Simulation summary

With r²SCAN+rVV10, we obtain for the reaction Ru(dmbd)(CO)3 → Ru(dmbd)(CO)2* + CO* (Ru(dmbd)(CO)3 = tricarbonyl(2,3-dimethylbutadiene)ruthenium) at a full inhibitor layer of pyridine (bound by pyridine → pyridine*; 2.5 per nm²), less one molecule per cell, on clean (0001) surface of ruthenium (A = 1.57 nm² per cell) (remark: an unconfirmed saddle) a Bader charge of the reacting C atom at the transition state of 0.55 e.